Crystal & System & Method & Remark & Result \\
\hline
adsorbate-free Ru (0001) facet & surface Ru atom (bonded to 9 Ru, and to C and Ga of the adsorbate; 0.1 Å above the adsorbate-free surface's top heavy atom; one of 3 alike) beside intact adsorbed GaMe3, adsorption density 0.99 nm⁻² & PBEsol ΔSCF on r2SCAN+rVV10 geometries & its lab check passed, but had no case like this; at best metastable, as a reacted form is lower & Ru 3d5/2 core-level binding energy (CLBE, Fermi-level reference, aligned to one measured peak) 279.74 eV; Ru 3d5/2 BE shift from the substrate signal -0.25 eV \\
bare RuAl (110) substrate & surface Ru atom (bonded to 6 Al and 4 Ru, and to C of the adsorbate; 0.1 Å above the adsorbate-free surface's top heavy atom; one of 2 alike) beside intact adsorbed CF2, adsorption density 1.00 nm⁻² & PBEsol ΔSCF on r2SCAN+rVV10 geometries & its lab check passed, but had no case like this; its calibration, in a metal, may not carry over; at best metastable, as a reacted form is lower & Ru 3d5/2 core-level binding energy (CLBE, Fermi-level reference, aligned to one measured peak) 278.92 eV \\